First-principles data

PBEsol run on LaB2C2 (space group P4/mbm, tetragonal), +0.5% [110] uniaxial strain finished: average DOS within approximately ±0.2 eV of the Fermi level = 0.195 states/eV per atom, strain energy per atom = 0.332 meV per atom, longitudinal stress in uniaxial tension (+) or compression (−) = 2.076 GPa
PBEsol run on GaBAsSb (space group P3m1, trigonal) finished: average DOS within approximately ±0.2 eV of the Fermi level = 0.377 states/eV per atom, mean magnitude of the group velocity on the Fermi surface = 8.869 10⁵ m/s